{"formula": "Cu at the (11-23)[1-100] symmetric tilt grain boundary in hcp Ru", "case": "substituting on the most compressed Ru site, one solute atom per 0.83 nm²", "xc": "r²SCAN", "remark": "this method missed its lab check", "segregation energy from a substitutional site in bulk Ru (negative if bound) [eV]": -0.27}